Simulation summary

compound, symmetry, method, result
HfCo₂Ni, "P4/mmm, #123", r2SCAN, Co quadrupolar coupling constant C_Q (absolute value) 32.6 MHz; highest pure quadrupole resonance frequency of cobalt 6.97 MHz; V_zz at the Ni nucleus -2.66 ×10²¹ V/m²; Ni quadrupolar asymmetry parameter η_Q 0.00; Ni quadrupolar coupling constant C_Q (absolute value) 10.4 MHz; highest pure quadrupole resonance frequency of nickel 5.22 MHz
LaYMg₁₄, "P-6m2, #187", r2SCAN, interband ε_2 at 3 eV 6.0; interband ε_2 at 5 eV 2.0
Rh₂Pd₃, "R-3m, #166", r2SCAN, atomic volume 14.4 Å³/atom
MnAlO₃, "P-1, #2", r2SCAN+U, bandgap pressure coefficient α_P -4.1 meV/GPa; calculated bandgap volume deformation potential α_V 0.84 eV; calculated volume deformation potential of the minimum direct band gap 1.21 eV; volume scaling exponent of the magnetic moment 0.27; bulk modulus 206 GPa
Y₂BiO₅, "P2₁/c, #14", r2SCAN, ⟨V_Bader⟩(Y) 12.4 Å3; ⟨V_Bader⟩(Bi) 16.2 Å3; ⟨V_Bader⟩(O) 13.7 Å3
Y₃ZnIn₂, "P-3m1, #164", r2SCAN, interband ε_2 at 0.5 eV 13; interband ε_2 at 0.75 eV 9.8; interband ε_2 at 1 eV 26; interband ε_2 at 1.25 eV 31; interband ε_2 at 1.5 eV 35; interband ε_2 at 2 eV 24
Ti8PdCu3, P4/mmm, r2SCAN, V_zz at the Pd nucleus -2.55 ×10²¹ V/m²; Pd quadrupolar asymmetry parameter η_Q 0.00; Pd quadrupolar coupling constant C_Q (absolute value) 40.6 MHz; highest pure quadrupole resonance frequency of palladium 12.2 MHz
Cs₂PaI₂Br₄, "C2/m, #12", r2SCAN+rVV10, average Bader charge of Cs 0.86 e; average Bader charge of Pa 2.24 e; average Bader charge of I -0.63 e; average Bader charge of Br -0.67 e
Ca2AuSi, P21/m, r2SCAN, bandgap calculated with spin–orbit coupling (SOC) 0.00 eV
wurtzite AlSb, "P6₃mc, #186", r2SCAN+rVV10, elastic stiffness constant C11 104 GPa; elastic stiffness constant C12 39.0 GPa; elastic stiffness constant C13 27.2 GPa; elastic stiffness constant C33 121 GPa; elastic stiffness constant C44 25.1 GPa
CsRb₂AgS₂, "Pnnm, #58", r2SCAN+rVV10 shifted to the HSE06 gap, direct absorption onset at α = 1 μm⁻¹ 3.76 eV; calculated absorption onset energy minus bandgap 0.45 eV; direct absorption onset at α = 10 μm⁻¹ 3.96 eV; direct absorption coefficient at 589 nm 0.00 per μm; ideal solar conversion efficiency of a 0.5 micron thick PV cell without phonon-assisted absorption 0.4 %
La₂In₃Al₂, "C2/m, #12", r2SCAN, "color coordinate L* 82; CIE 1976 a* coordinate -1; CIELAB b* (+ yellow, − blue) 0.00; CIELAB chroma C* 1"
CaCuO₂, "Cmcm, #63", r2SCAN, splitting between the top valence band and the next same-spin band 0.19 eV
CuCrS₂, "P3m1, #156", r2SCAN, ⟨V_Bader⟩(Cu) 13.2 Å3; ⟨V_Bader⟩(Cr) 9.8 Å3; ⟨V_Bader⟩(S) 21.2 Å3
EuAu₂Al₂, "P4/nmm, #129", r2SCAN, density of states at the Fermi level 0.64 per eV per atom
ScOsGe, P-62m, r2SCAN, average Bader charge of Sc 1.59 e; average Bader charge of Os -1.03 e; average Bader charge of Ge -0.57 e